Ru2RhPt (P4mm)
functional: GGA-PBE
in-plane ρ0 × λ (⊥ c): 3.940 10⁻¹⁶ Ω m²
ρ0λ along c: 6.872 10⁻¹⁶ Ω m²